Calculated properties

We ran r2SCAN ΔSCF on r2SCAN+rVV10 geometries on a surface Hf atom (bonded to 5 O and F, and to N of the adsorbate; 3.4 Å below the adsorbate-free surface's top heavy atom) beside intact adsorbed NF3 on am-HfO2 with a surface F concentration of 6.7 at./nm² (surface coverage 0.84 nm⁻²) (remark: its lab check passed, but had no case like this; one small patch, and a learned potential made the glass; the surface is metastable, as it has a lower form; at best metastable, as a reacted form is lower; less sure for a transition metal in a compound) and found that its Hf 4f7/2 BE shift from the substrate signal is 0.68 eV, its Hf 4f7/2 initial-state shift vs. the substrate line is 0.57 eV and its final-state contribution to the Hf 4f7/2 core-level shift relative to the substrate peak is 0.11 eV.